Computed values

* Co3PdN (No. 221), neutral antisite Co on the Pd sublattice, supercell of 35 atoms: r²SCAN density of states within about 0.4 eV of the Fermi level 0.597 states/eV per atom, spin polarisation near the Fermi level -74.67 %, net spin moment of the cell 40.68 μB, largest spin moment on one atom 2.008 μB